First-principles data

Compound  Symmetry  System  Method  Remark  Smallest-magnitude principal value of the ¹⁷O hyperfine tensor [MHz]  Principal component of A(¹⁷O) with the second-largest magnitude [MHz]  Largest-magnitude principal value of the ¹⁷O hyperfine tensor [MHz]  Core-polarization contribution to the ¹⁷O isotropic hyperfine coupling constant [MHz]
theta-Al2O3  C2/m  vacancy of O next to interstitial H, charge 0, spin 1/2, on the O site with 3 Al at a mean 1.79 Å, about Cs symmetry, nucleus: O with 4 Al at 1.80 to 2.01 Å, 3.43 Å from the atom with the most spin, mean of 2 alike  HSE06 hybrid DFT  this charge is never the stable one  -10.6  -10.7  -16.7  1.33
HfO₂ (hafnium oxide)  Pca2₁  Ta_Hf, charge -1, spin 1, about C1 symmetry, nucleus: O with 2 Hf at 2.01 to 2.07 Å and 1 Ta at 2.18 Å, 2.18 Å from the atom with the most spin  HSE06 hybrid DFT  the electron may be partly the host's own  0.61  -1.61  3.82  0.67